First-principles data

TiMo4 (R-3m), Ag substituting for Ti, 1 in 7; r²SCAN+SOC; density of states within about 0.4 eV of the Fermi level 0.626 states/eV per atom
GaCu₃La₂ (Fmmm, no. 69), palladium incorporated on the copper sublattice (site 2 of 2), 5.56% Pd; vdW-DF2; density of states within about 0.4 eV of the Fermi level 0.836 states/eV per atom
CrAuTe₂(112̄0) (R3̄m, no. 166), 9.9 Å film; HSE06; magnetic moment 0.77 μB/atom
KRbSe₅(010) (Cm, no. 8), 16.8 Å film; LDA (remark: doubtful: it includes the strain energy of another functional's geometry); surface energy 0.38 J/m2
GaInLaCa(110) (F4̄3m, no. 216), 8.0 Å film; vdW-DF (remark: doubtful: it includes the strain energy of another functional's geometry); surface energy 0.73 J/m2
W₃TaS₂Se₆ (Pmm2, no. 25), neutral antisite tungsten on the sulfur sublattice, 24-atom cell; r²SCAN; density of states within about 0.4 eV of the Fermi level 0.092 states/eV per atom
HfSrO₃ (R3̄c, no. 167), neutral antisite strontium on the hafnium sublattice, 40-atom cell, from the pure elements; TM (remark: doubtful: it includes the strain energy of another functional's geometry); formation energy 9.21 eV
PdPtZr₆ (Pm3̄, no. 200), hafnium incorporated on the zirconium sublattice, 1 in 24; r²SCAN; substitution energy 0.06 eV
In₈CuAg₃ (P422, no. 89), neutral antisite copper on the silver sublattice (site 1 of 3), 24-atom cell, from the pure elements; r²SCAN+SOC (remark: doubtful: it includes the strain energy of another functional's geometry); formation energy 0.03 eV
CoBaSi(100) (P4/nmm, no. 129), 7.8 Å film; MACE-MPA-0 (machine-learned potential); surface energy 0.72 J/m2
IrSF (R3m, no. 160), selenium incorporated on the sulfur sublattice, 1 in 16; r²SCAN+D3(BJ); substitution energy 0.51 eV
ZrS (P4/nmm); SCAN; density of states within about 0.4 eV of the Fermi level 0.583 states/eV per atom
AuPt₂Sr₆ (P3̄1m, no. 162); PET-MAD-S 1.6 (machine-learned potential); elastic constant C44 13.96 GPa; Poisson's ratio (Hill average) 0.301; longitudinal speed of sound in a polycrystal 2.896 km/s; transverse speed of sound in a polycrystal 1.545 km/s; elastic Debye temperature 151.3 K
GaAu₂CaGe (P4/nmm, no. 129), neutral antisite gold on the calcium sublattice, 30-atom cell, from the pure elements; HSE06 (remark: doubtful: it includes the strain energy of another functional's geometry); formation energy 3.45 eV
ScCu6Si2 (P4/mmm), neutral O interstitial, 36-atom cell; HSE06; density of states within about 0.4 eV of the Fermi level 0.259 states/eV per atom
La2Pd6BSn (C2/m); PBEsol; density of states within about 0.4 eV of the Fermi level 0.469 states/eV per atom